DFT results

monoclinic HfO2 with a fluorinated (001) face carrying bridging fluorine at an areal density of 7.6 nm⁻², surface Hf atom (bonded to 4 O and 2 F, and to Cl of the adsorbate; 1.0 Å below the adsorbate-free surface's top heavy atom) beside intact adsorbed TiCl4, coverage 0.95 per nm² by HSE06 ΔSCF on r²SCAN+rVV10 geometries (remark: its lab check passed, but had no case like this; one of several forms of this termination; the surface is metastable, as it has a lower form; less sure for a transition metal in a compound) => hafnium 4f7/2 core-electron binding energy shift (ΔCEBE) from the same level in the substrate 0.08 eV
α-cristobalite SiO2(101) surface with 4.9 single silanol groups per nm², band of the O-H stretch of weakly hydrogen-bonded OH bonded to Si (2 modes per cell) at the reacting site after the step In-O-H* + HfCl4 → In-O-HfCl3* + HCl (earlier: InMe3 binds at O-H and loses Me as CH4, then H2O replaces the grafted group's Me with OH, releasing CH4 (twice)), 1.6 nm² cell by rev-vdW-DF2 (remark: such values missed their lab check in r2SCAN+rVV10; the product may have lower forms) => mean harmonic wavenumber weighted by IR intensity 3582 1/cm